Calculated properties

r²SCAN+rVV10 run on Rb2BaInSb2 (Pmc21) finished: Fermi-level density of states = 0.25 per eV per atom
r2SCAN run on BaMgZnGa (R3m) finished: Fermi-level density of states = 0.66 per eV per atom
r²SCAN+rVV10 run on La3GeSe2 (Immm) finished: Fermi-level density of states = 0.33 per eV per atom
r2SCAN run on YCu6Zn6 (Immm) finished: Fermi-level density of states = 0.39 per eV per atom
r2SCAN run on NdCrGe3 (P63/mmc) finished: Fermi-level density of states = 0.24 per eV per atom
r2SCAN run on Sr2In7Si (P-4m2) finished: Fermi-level density of states = 0.22 per eV per atom
r2SCAN run on LaPdZn2Al (Imm2) finished: Fermi-level density of states = 0.69 per eV per atom
r2SCAN run on Y2Sc2C2N (C2/m) finished: Fermi-level density of states = 0.091 per eV per atom
r2SCAN run on YFe4As12 (Im-3) finished: Fermi-level density of states = 0.30 per eV per atom
r2SCAN run on MnRhPtZn (F-43m) finished: Fermi-level density of states = 0.37 per eV per atom
r2SCAN run on NbPd9Cu2 (P4/mmm) finished: Fermi-level density of states = 0.93 per eV per atom
r2SCAN run on Pt2PdSb (P4/mmm) finished: Fermi-level density of states = 0.90 per eV per atom
r2SCAN run on Ta5W2 (R-3m) finished: Fermi-level density of states = 0.94 per eV per atom
r2SCAN run on Mg4Ir2AlSi (P-6m2) finished: Fermi-level density of states = 0.40 per eV per atom
r2SCAN run on K4Au8Ga (C2/m) finished: Fermi-level density of states = 0.23 per eV per atom
r2SCAN run on LiCe2HfS5 (Cmc21) finished: Fermi-level density of states = 0.44 per eV per atom
r2SCAN run on TiCoPdZn (P4mm) finished: Fermi-level density of states = 0.40 per eV per atom
r2SCAN run on Cu6Zn3Ga (P21/m) finished: Fermi-level density of states = 0.26 per eV per atom
r²SCAN+rVV10 run on AgSeO3 (P21/m) finished: Fermi-level density of states = 0.35 per eV per atom
r2SCAN run on Sr3Cu2Sn7 (Cmmm) finished: Fermi-level density of states = 0.36 per eV per atom
r2SCAN run on Sc5RhIr4 (P4/mmm) finished: Fermi-level density of states = 0.21 per eV per atom
r2SCAN run on Ba2SrCaPd (P4/mmm) finished: Fermi-level density of states = 0.78 per eV per atom
r2SCAN run on BaPtP (P-6m2) finished: Fermi-level density of states = 0.45 per eV per atom
r2SCAN run on Mn2Fe21B6 (Fm-3m) finished: Fermi-level density of states = 0.69 per eV per atom